Q: What does PET-OMat-S (machine-learned potential) give for Ba2NbO6Ti (P4/mmm) (+1% biaxial strain in the (001) plane)?
A: The energy relative to the unstrained cell is 2.511 meV/atom and the mean in-plane stress, positive in tension is 2.965 GPa.